Computed values

r²SCAN+U predicts that chromium vanadium molybdenum oxide (CrVMoO7) in P-1 has an effective mass of holes at 42° to the ac-plane normal of 9.4 m0, an effective hole mass along a direction 37 degrees from the crystallographic b axis of 14 m0 and a hole effective mass at 33 degrees from the crystallographic a direction of 18 m0.
r2SCAN predicts that La2NBr2F in Ibam has a c-axis hole effective mass of 0.96 m0, a mh* along b of 8.1 m0 and a hole mass along the a-axis of 23 m0.
r²SCAN+U+rVV10 predicts that potassium manganese chloride (K2Mn3Cl8) in C2/m has a c-axis hole effective mass of 5.2 m0.
r²SCAN+rVV10 gives potassium lanthanum yttrium sulfide (K4La3YS8) in R-3m a valence-band hole effective mass within the ab plane of 1.0 m0 and a c-axis hole effective mass of 3.7 m0.
r2SCAN predicts that barium silver fluoride (BaAg6F12) in R-3m has a valence-band hole effective mass within the ab plane of 0.65 m0 and a c-axis hole effective mass of 44 m0.
r²SCAN+rVV10 gives URb2O2Se2 in C2/m an effective hole mass along a direction tilted 3° from the c axis of 2.8 m0, a mh* (3° from a*) of 5.4 m0 and a mh* along b of 5.5 m0.
r2SCAN gives Ca2B2O5 (dicalcium diborate) in P21/c a mh* along b of 4.8 m0 and a hole mass along the a-axis of 9.6 m0.
r²SCAN+U predicts that FeSbO4 in Cmmm has a hole mass along the a-axis of 1.4 m0, a c-axis hole effective mass of 3.6 m0 and a mh* along b of 5.9 m0.
r²SCAN+rVV10 predicts that Se2S in C2 has an effective hole mass along a direction tilted 15° from the c axis of 0.32 m0, a mh* (15° from a*) of 0.73 m0 and a mh* along b of 0.95 m0.
r2SCAN predicts that calcium silver fluoride (Ca2Ag2F7) in C2/m has an effective hole mass along a direction tilted 20° from the c axis of 6.2 m0, a mh* along b of 13 m0 and a hole mass along an axis tilted 15° from [101] of 37 m0.
r²SCAN+rVV10 predicts that rubidium sodium neptunium selenide (Rb2NaNpSe4) in P2/m has a mh* along b of 1.4 m0 and an effective hole mass along a direction tilted 2° from the c axis of 20 m0.
r²SCAN+U gives strontium titanium oxide (Sr2Ti6O13) in C2/m a mh* along b of 3.8 m0.